Calculated properties

monoclinic BiInTeS2 in #6 was studied in SCAN+rVV10, where its cell volume per atom equals 27.0 Å^3/atom.
hexagonal Mn3Fe in #194 was studied in r²SCAN, where its cell volume per atom equals 10.3 Å^3/atom.
Within HSE06, monoclinic TiNbCo2Si2 in #8 is found to have a cell volume per atom of 14.5 Å^3/atom.
Within MACE-MPA-0 (machine-learned potential), monoclinic MnNi4 in #12 is found to have a cell volume per atom of 11.1 Å^3/atom.